Computed values

Compound; Symmetry; Case; Theory; Defect formation energy [eV]
ZrTi₂GeO₈; Pm, No. 6; neutral vacant oxygen site (site 4 of 8), 24-atom cell, from the pure elements; PBEsol; 3.82